DFT results

* hexagonal LaNi3Cu2 (space group P6/mmm): HSE (remark: doubtful: it includes the strain energy of another functional's geometry) heat of formation -0.2 eV atom⁻¹ [observed: formation enthalpy -128.3 kJ/mol (298 K)]
* HgSnS2 (space group P4/mmm): r2SCAN+rVV10 heat of formation -0.4 eV atom⁻¹
* NbTiC2 (space group Pmmn): r²SCAN heat of formation -0.9 eV atom⁻¹
* ZrMoSi2 (space group Pmc21): GGA-PBEsol heat of formation -0.6 eV atom⁻¹
* trigonal RbLiHgF6 (space group P312): AM05 (remark: doubtful: it includes the strain energy of another functional's geometry) heat of formation -1.8 eV atom⁻¹
* hexagonal Y3CoAl3Si2 (space group P-62m): WC heat of formation -0.8 eV atom⁻¹
* AgCuAl4 (space group R-3m): HSE (remark: doubtful: it includes the strain energy of another functional's geometry) heat of formation -0.1 eV atom⁻¹
* Mg6Se5S (space group P-62m): r²SCAN heat of formation -1.5 eV atom⁻¹
* tetragonal TiRh2Sn (space group I4/mmm): GGA-PBEsol heat of formation -0.8 eV atom⁻¹
* orthorhombic Hf3NbC4 (space group Pmmm): r2SCAN-L heat of formation -1.0 eV atom⁻¹
* orthorhombic Li2ZnCl2Br2 (space group Cmmm): DFT-LDA (remark: doubtful: it includes the strain energy of another functional's geometry) heat of formation -1.6 eV atom⁻¹
* tetragonal LaCu2AsP (space group I4mm): DFT-LDA heat of formation -0.7 eV atom⁻¹
* orthorhombic Mg2Cd2S3Te (space group Cmmm): PET-OMat-S (machine-learned potential) heat of formation -0.8 eV atom⁻¹
* ZrMoGe2Sb2 (space group P4mm): r²SCAN heat of formation -0.3 eV atom⁻¹
* orthorhombic Nb3MoSi2Ge2 (space group Pmm2): DFT-LDA heat of formation -0.3 eV atom⁻¹
* Ta2WZrSe8 (space group P3m1): HSE (remark: doubtful: it includes the strain energy of another functional's geometry) heat of formation -0.9 eV atom⁻¹
* orthorhombic TaW3Ni2 (space group Fmm2): HSE heat of formation 0.1 eV atom⁻¹
* Ni3PdAg (space group C2/c): DFT-LDA (remark: doubtful: it includes the strain energy of another functional's geometry) heat of formation 0.2 eV atom⁻¹
* monoclinic NbTiMo2Si4 (space group Pm): rev-vdW-DF2 (remark: doubtful: it includes the strain energy of another functional's geometry) heat of formation -0.4 eV atom⁻¹
* tetragonal Ba2HfS2Se2 (space group I4/mmm): HSE heat of formation -2.1 eV atom⁻¹
* Cu2GaBS4 (space group I-4): PET-OMAD-S (machine-learned potential) heat of formation -0.5 eV atom⁻¹
* trigonal LiAg2Al3Te6 (space group P31m): HSE heat of formation -0.5 eV atom⁻¹
* HfTi3Zn2 (space group P-3m1): GGA-PBEsol heat of formation -0.1 eV atom⁻¹
* BiSeO (space group I4/mmm): r²SCAN heat of formation -0.9 eV atom⁻¹
* tetragonal Ba2MgS2Cl2 (space group I4/mmm): HSE heat of formation -2.2 eV atom⁻¹
* tetragonal MgCu2GeO4 (space group I-4): r²SCAN heat of formation -1.5 eV atom⁻¹
* Sn2Pb3Se6 (space group C2): r2SCAN+SOC heat of formation -0.5 eV atom⁻¹
* rhombohedral Ge4Si (space group R3m): MACE-MPA-0 (machine-learned potential) heat of formation 0.0 eV atom⁻¹
* monoclinic Li4Ag4SeS3 (space group Cm): vdW-DF-C09 heat of formation -0.7 eV atom⁻¹
* trigonal Ga2AlAsN2 (space group P3m1): HSE (remark: doubtful: it includes the strain energy of another functional's geometry) heat of formation -0.4 eV atom⁻¹
* orthorhombic La2Ir2Ag (space group Immm): TM (remark: doubtful: it includes the strain energy of another functional's geometry) heat of formation -0.4 eV atom⁻¹
* tetragonal CdHfZn (space group I4mm): r²SCAN heat of formation -0.1 eV atom⁻¹